Al4CuCoIr2 (space group C222, #21); GGA-PBEsol; longitudinal sound velocity v_l (polycrystalline) 5.622 km s⁻¹; transverse sound velocity v_t of the polycrystalline aggregate 2.990 km s⁻¹; Θ_D (elastic) 422.1 K
In4NPAs2 (space group I-4); r²SCAN; theoretical electronic band gap 0.00 eV
ZnAt2 (space group P4_2/nmc, #137); rVV10; E_form -0.58 eV atom⁻¹
GeSi7 (space group I-42m, #121); HSE; theoretical electronic band gap 1.08 eV
Ca2AsPS6 (space group R3, #146), +1% (0001) biaxial strain, out-of-plane dimension fixed; r²SCAN+D3(BJ); E_strained − E_unstrained 1.397 meV atom⁻¹; mean biaxial stress (tension positive) 0.919 GPa
ferroelectric lithium niobate (space group R3c, #161), biaxially strained by +1% in the (11-20) plane; TPSS; theoretical minimum direct band gap 3.739 eV [experiment: unstrained LiNbO3 (R3c): smallest direct gap 4.0 eV (single crystal, 298 K, direct transition)]
Zr3S5Te (space group P3m1, #156); r²SCAN+rVV10; volume 24.1 Å3/atom
InMn2Ge (space group I4mm, #107); GGA-PBEsol; net spin moment 0.12 Bohr magnetons per atom
SrNiSi2 (space group R-3m); r²SCAN+rVV10; ρλ figure of merit for basal-plane transport 14.90 10⁻¹⁶ Ω m²; ρλ along the c-axis 27.67 10⁻¹⁶ Ω m²
GaZn2Ru4Ge (space group P4/mmm, #123); PBEsol+DMFT; largest persistent d-electron local moment in the paramagnet 0.218 μB; highest instantaneous on-site magnetic moment of the d electrons 1.459 μB; mass enhancement factor 1.278
Pd3ScMg2 (space group P4/mmm, #123), +3% axial strain in the [110] direction; GGA-PBEsol (remark: without LO-TO splitting); highest phonon wavenumber at q = 0 (without LO–TO splitting) 318 cm^-1
NbTaCa4As6 (space group C2, #5); PET-OMat-S (machine-learned potential); volume 28.6 Å3/atom
Ca4LiP3N6 (space group Im-3m, #229); r²SCAN; E_form -0.57 eV atom⁻¹
zinc oxide (ZnO) (space group R3m, #160), +3% axial strain in the [0001] direction; GGA-PBEsol; theoretical minimum direct band gap 0.614 eV [experiment: unstrained ZnO (P63mc): band gap 3.4 eV (0 K)]
BaCsN3O6 (space group R3, #146); HSE; minimum optical phonon frequency ω_min at the Γ point (imaginary modes negative) 30.16 cm^-1
Ir3MnV2 (space group P4/mmm, #123); MGGAC; electronic density of states near the Fermi level (within about 0.4 eV) 0.818 states/eV per atom; spin polarisation of the electronic states near the Fermi level 46.73 %; maximum local spin moment 3.888 μB